Crystal; System; Method; Remark; Energy of the transition state relative to the neutral site alone and H2O in the gas [eV]; Energy of the final state relative to the neutral site alone and H2O in the gas [eV]
O vacancy near the interface of SiO2 on Si0.5Ge0.5(001) strained to Si; 0.9 Å into the Si0.5Ge0.5 from interface 1, total charge 0, reaction: Si-Si + H2O → Si-OH + H-Si; RPBE; "one path at one site in one model; the bonds that change differ from those named; not checked against measurements"; 1.02; -0.28